compound & space group & case & method & relaxed interlayer spacing (layers 1 and 2 from the top) [Å] & relaxed interlayer spacing (layers 2 and 3 from the top) [Å] & relaxed interlayer spacing (layers 3 and 4 from the top) [Å] \\
\hline
trigonal Cu2Al3 & No. 164 & free-standing (10-10) nanofilm (thickness 2.91 nm), atomic layers: 25, termination: Al on both faces & r²SCAN & 1.194 & 1.215 & 1.210 \\